DFT results

Pd3Te2 (R32), (0001) slab, film 7.9 angstroms in thickness by SG4 (remark: doubtful: it includes the strain energy of another functional's geometry) => surface energy 1.2 J/m²
SrPd6Sb4 (P-6m2), neutral Pd-on-Sb antisite (9-fold site), 33-atom cell by HSE06 => density of states within about 0.4 eV of the Fermi level 0.395 states/eV per atom
Co5Ni2, (001) film, about 11 Å thick ({210} on the underlying cubic axes), with Fe for the outermost Co by HISS (remark: doubtful: the run may have ended in a false, metastable or unconverged electronic or spin state) => work function 3.7 eV
SrCoTeO5 (C2/c), (110) slab, film 10.4 angstroms in thickness by r2SCAN => largest spin moment on one atom 2.507 μB
Sr2PdZn5 (P2_1/m), point defect Cu_Zn (3-fold site), 1 out of 20 by MACE-MPA-0 (machine-learned potential) => substitution energy 0.4 eV
Sc2SbBi (Pbcm), Ge substituting for Bi, 1 in 8 by r²SCAN+SOC (remark: doubtful: it includes the strain energy of another functional's geometry) => substitution energy 0.5 eV
HfZr4C4 (I4/m), (001) slab, film 9.3 angstroms in thickness by PBEsol (remark: doubtful) => density of states within about 0.2 eV of the Fermi level 0.379 states/eV per atom
Rb2NaCuF6 (Fm-3m) by r2SCAN => lattice constant a 8.345 Å [measured: a = 8.368 Å (cubic elpasolite)]
Y6Sb5Se (C2/m), neutral point defect V_Y (site 2 of 2), pure-element reservoirs, 36-atom supercell by r²SCAN+SOC (remark: doubtful: it includes the strain energy of another functional's geometry) => formation energy 3.7 eV
Y5CuGa4 (P4/mmm), (101) slab, film 13.7 angstroms in thickness by HISS => work function 3.5 eV
Y3RhAlIn2Ge2 (Ama2) by PET-OMAD-S (machine-learned potential) => formation energy -0.8 eV per atom
Pd2Ge (P31m), As substituting for Pd (11-fold site), 1 in 18 by LDA => density of states within about 0.4 eV of the Fermi level 0.245 states/eV per atom
KCrOsO6 (P312), (11-20) surface, 7.6 Å film by LDA (remark: not the ground state) => net magnetic moment 0.1 μB per atom
Au7Ag2 (P-31m), neutral point defect V_Ag, Au-rich case, periodic cell with 27 atoms by N12 (remark: doubtful: it includes the strain energy of another functional's geometry) => formation energy 0.9 eV
LaAu2 (Imma), (110) surface, 5.9 Å film by PBEsol => work function 3.5 eV
Cd4Se3Te (P-4m2), neutral point defect Te_Se (site 2 of 2), pure-element reservoirs, 32-atom supercell by HSE06 => formation energy 0.4 eV